First-principles data

tetragonal EuIrSi3 in I4mm was studied in DFT-r2SCAN, where its Bader partial charge averaged over Eu sites equals 1.39 e, its Bader partial charge averaged over Ir sites equals -2.35 e and its Bader partial charge averaged over Si sites equals 0.32 e.